{"formula": "CSi3", "sg": "P3m1, trigonal", "xc": "DFT (PBE)", "density of electronic states g(E) within roughly 0.2 eV on either side of the Fermi level [states/eV per atom]": 0.213, "mean Fermi velocity ⟨vF⟩ [10⁵ m/s]": 5.146}